With r2SCAN, we obtain for the neutral lithium interstitial (Li_i) in Hf1 Pt1 S2 Se2 (P3m1, trigonal) (supercell size: 24 atoms) a theoretical widest gap near the Fermi level of 1.017 eV and a theoretical gap between filled and empty levels of 0.000 eV. With M06-SX, we obtain for Cu2 S3 Se1 Si1 Zn1 (Cm, monoclinic) a theoretical widest gap near the Fermi level of 2.540 eV and a theoretical gap between filled and empty levels of 2.540 eV. Calculations on a neutral bismuth monovacancy (V_Bi) in Bi2 La1 Li2 Na1 (C2/m, monoclinic) (supercell size: 24 atoms) with PBEsol+D3 (remark: doubtful: the moment doesn't fit the electron count, so bands are partly filled on this k-mesh) yield a theoretical widest gap near the Fermi level of 0.202 eV and a theoretical gap between filled and empty levels of 0.000 eV. Calculations on the neutral copper interstitial (Cu_i) in Mg1 Se3 Zn2 (I-4m2, tetragonal) (supercell size: 30 atoms) with LDA yield a theoretical widest gap near the Fermi level of 1.059 eV and a theoretical gap between filled and empty levels of 0.000 eV. With LDA, we obtain for a fluorine atom occupying a phosphorus lattice site (F_P) in chalcopyrite zinc tin diphosphide (I-42d, tetragonal) (site fraction 1/16) a theoretical widest gap near the Fermi level of 0.572 eV and a theoretical gap between filled and empty levels of 0.572 eV. Experiment gives ZnSnP2 (chalcopyrite, I-42d) a band gap of 1.45 eV (300 K, direct, undoped). Calculations on a cadmium atom occupying a gallium lattice site (Cd_Ga) (next to 1 In and 3 Se) in Ga1 In1 S1 Se1 (R3m, rhombohedral) (site fraction 1/8) with HSE06+D3(BJ) yield a theoretical widest gap near the Fermi level of 0.976 eV and a theoretical gap between filled and empty levels of 0.000 eV. Calculations on a sheet of CaMnCl6 with HSE06 yield a theoretical widest gap near the Fermi level of 2.776 eV, a theoretical gap between filled and empty levels of 2.776 eV and a largest spin moment on one atom of 3.070 μB. With vdW-DF3-opt2, we obtain for calcium hafnium oxide (CaHfO3) (Imma, orthorhombic) a theoretical widest gap near the Fermi level of 4.076 eV and a theoretical gap between filled and empty levels of 4.076 eV.